Simulation summary

With r²SCAN, we obtain for Ca8P2N3 in C2/m a logarithmic derivative of the magnetic moment with respect to volume of 0.04 and a bulk modulus B of 51.2 GPa.
Calculations on Hf6FeAl2 in P-62m with r²SCAN yield a mean Bader atomic volume of hafnium of 18.1 Å³, a mean Bader atomic volume of iron of 20.6 Å³ and a mean Bader atomic volume of aluminum of 23.1 Å³.
With r²SCAN, we obtain for Ti2Ta4W3 in P-3m1 an orbital-resolved DOS at EF for Ti 3d (eV⁻¹ per Ti atom) of 1.09, an orbital-resolved DOS at EF for Ta 5d (eV⁻¹ per Ta atom) of 0.72 and an orbital-resolved DOS at EF for W 5d (eV⁻¹ per W atom) of 0.50.
With r²SCAN, we obtain for Ca3Ag2Zn4 in C2/m a nearest-neighbour spacing d(Zn–Zn) of 2.52 Å, an Ag–Zn nearest-neighbor distance of 2.63 Å and a Ca–Zn nearest-neighbor distance of 3.16 Å.
With r²SCAN, we obtain for AgBiO2 in C2/m an electron effective mass of 0.49 mₑ.
With r²SCAN, we obtain for La3Ir2Si3 in Cmcm an imaginary dielectric function ε2 (interband only) at 3 eV of 12 and an imaginary dielectric function ε2 (interband only) at 5 eV of 8.5.
With r²SCAN, we obtain for EuBi(PO4)2 in I-4m2 an electron effective mass of 35.00 mₑ.
With r2SCAN+U, we obtain for MnCrO3 in P-1 a stiffness coefficient c11 of 335 GPa, a stiffness coefficient c12 of 151 GPa, a stiffness coefficient c13 of 153 GPa, a stiffness coefficient c22 of 301 GPa, a stiffness coefficient c23 of 143 GPa and a stiffness coefficient c33 of 318 GPa.
Calculations on La5Fe3Ga2 in I213 with r²SCAN yield an orbital-resolved DOS at EF for La 5d (eV⁻¹ per La atom) of 0.61, an orbital-resolved DOS at EF for La 4f (eV⁻¹ per La atom) of 0.084, an orbital-resolved DOS at EF for Fe 3d (eV⁻¹ per Fe atom) of 0.80, an orbital-resolved DOS at EF for Ga 4s (eV⁻¹ per Ga atom) of 0.019 and an orbital-resolved DOS at EF for Ga 4p (eV⁻¹ per Ga atom) of 0.40.
With r2SCAN+rVV10 shifted to the HSE06 gap, we obtain for ZnBeTe2 in Cm a long-wavelength limit of the optical refractive index n∞ of 2.66, a clamped-ion dielectric permittivity ε(∞) of 7.06, an index of refraction at 589 nm of 2.84, a birefringence in the long-wavelength limit of 0.038, a birefringence Δn at 589 nm of 0.047 and a direct optical absorption onset E_onset at 1 μm⁻¹ of 3.12 eV.
With r2SCAN+rVV10, we obtain for Fr2CdSe2 in Ibam an EFG tensor eigenvalue Vzz for Fr of -10.2 ×10²¹ V/m², an EFG asymmetry parameter η at the Fr site of 0.76, an EFG tensor eigenvalue Vzz for Cd of -3.04 ×10²¹ V/m², an EFG asymmetry parameter η at the Cd site of 0.35, an EFG tensor eigenvalue Vzz for Se of -14.2 ×10²¹ V/m² and an EFG asymmetry parameter η at the Se site of 0.02.
With r²SCAN, we obtain for Ag2BiO3 in Pnn2 an electron density-of-states effective mass of 3.8 mₑ, a conduction band effective density of states Nc at 300 K of 1.8e+20 cm⁻³, an energy difference between the first and second conduction bands of 0.00 eV, a mh of 1.3 mₑ, a density of states effective mass of holes of 1.3 mₑ and a valence band effective density of states Nv at 300 K of 3.9e+19 cm⁻³.
With r2SCAN+rVV10, we obtain for ZnInGaTe2S2 in C2 a B/G of 1.87, a vl of 3.73 km/s, a vt of 2.09 km/s, an average sound velocity of 2.32 km/s, a θD of 230 K and a minimum phonon thermal conductivity of 0.49 W/(m K).
With r²SCAN, we obtain for La2Ni3CuGa4 in P-4m2 a bare intraband plasma frequency ħω_p of 4.25 eV, a minimum unscreened plasma energy over polarizations of 3.05 eV, a lowest volume plasmon energy Ep of 13.37 eV, a plasmonic quality factor −ε1/ε2 at 633 nm of 0.52, a solar absorptance αs (opaque) of 37 % and a visible light transmittance of a 10 nm film of 34 %.
Calculations on Eu2OCl3 in C2/m with r²SCAN yield a magnetization of 1.03 T and a spin polarization at the Fermi level of 100 %.
Calculations on HfTiPd2Cu2In2 in P-4m2 with r²SCAN yield a N(EF) of 0.42 per eV per atom.
With r²SCAN, we obtain for Ba2RhIrO6 in C2/m a magnetization M of 0.00 Bohr magnetons per atom.
Calculations on La5Ru2Ag2 in Cmce with r²SCAN yield a formation energy of -0.27 eV atom⁻¹.
With r²SCAN, we obtain for Bi(IO3)3 in P21/c a me* along a of 0.45 mₑ, an electron effective mass along [010] of 1.2 mₑ and an out-of-plane (⊥ ab) electron effective mass m* of 1.3 mₑ.
With r2SCAN+rVV10, we obtain for La6PtAs2S3 in C2/m a magnetization M of 0.04 Bohr magnetons per atom.
Calculations on VAsO4 in P21/c with r²SCAN yield a Curie temperature of 41 K, a T_ord (mean field) of 58 K, a ΘCW of 58 K, a magnon bandwidth of 23 meV, a spin-wave stiffness coefficient of 41 meV Å² and a magnetic exchange stiffness (Aex) of 0.47 pJ/m.
With r²SCAN, we obtain for Ba2Mg16In in R3m an ωp of 2.87 eV, a root-mean-square Fermi velocity of 4.43 ×10⁵ m/s, an interconnect figure of merit ρλ of 28.8 ×10⁻¹⁶ Ω m², a minimum plasma frequency of 2.81 eV, a maximum Drude plasma frequency of 2.99 eV and a product of bulk resistivity and mean free path (ρ0λ) along the optimal axis of 26.7 ×10⁻¹⁶ Ω m².
Calculations on Ti3IrAl2N in Fd-3m with r²SCAN yield a bare intraband plasma frequency ħω_p of 2.39 eV, a lowest volume plasmon energy Ep of 19.23 eV, a plasmonic quality factor −ε1/ε2 at 633 nm of 0.16, a solar absorptance αs (opaque) of 43 %, a visible light transmittance of a 10 nm film of 29 % and a mean imaginary part of the interband dielectric function from 800 to 2500 nm of 42.
With r2SCAN+U, we obtain for BaFe2(P2O7)2 in C2/c a B/G of 1.33, a vl of 5.81 km/s, a vt of 3.56 km/s, an average sound velocity of 3.93 km/s, a θD of 503 K and a minimum phonon thermal conductivity of 1.3 W/(m K).